When Ba3Nb2O9Sr (No. 176) is calculated with r2SCAN, the energy of formation is -3.19 eV per atom.